First-principles data

Task: estimate the r2SCAN with HSE06 band edges result for the point defect Ge_In in InAlP2 (P-4m2, #115) (each chemical potential set to the energy per atom of the pure element) (remark: not checked against measurements).
Answer: E_form (EF at midgap) 0.95 eV and stable charge state q at midgap EF 1 e

Q: What does HSE06 give for the point defect Ir_Al in Al2SbAs (P-4m2, #115) (ordered alloy, chemical potentials referenced to the elemental phases) (remark: a hybrid suits this metal reservoir poorly; not checked against measurements)?
A: The E_form (EF at midgap) is 2.06 eV, the stable charge state q at midgap EF is 0.00 e, the E_f(q = +1, EF = E_VBM) is 1.79 eV, the E_f(q = 0, EF = E_VBM) is 2.06 eV and the E_f(q = -1, EF = E_VBM) is 3.23 eV.